r2SCAN+rVV10 predicts that monoclinic AlCl3 (C2/m, monoclinic) (300 K) has a median speed (heat carriers along the worst direction) of 1.7 km/s and a median lifetime (heat carriers along the worst direction) of 14 ps.